First-principles data

Q: What does PBE give for TiSiO4 (space group I-4)?
A: The second-order elastic constant C33 is 116.7 GPa, the second-order elastic constant C44 is 32.77 GPa, the Poisson's ratio (Voigt–Reuss–Hill average) is 0.372, the longitudinal wave velocity of the polycrystalline aggregate is 8.206 km/s, the S-wave velocity of the polycrystalline material is 3.704 km/s and the elastic-constant Debye temperature TD is 451.2 K.

Q: What does LDA give for yttrium aluminum nitride (YAlN2) (space group R-3m, rhombohedral)?
A: The second-order elastic constant C33 is 439.2 GPa and the second-order elastic constant C44 is 111.9 GPa.